Formula; Symmetry; Functional; Remark; E_f [eV/atom]
tetragonal CoNi2AgAl4; P4/mmm, #123; PW91; doubtful: it includes the strain energy of another functional's geometry; -0.41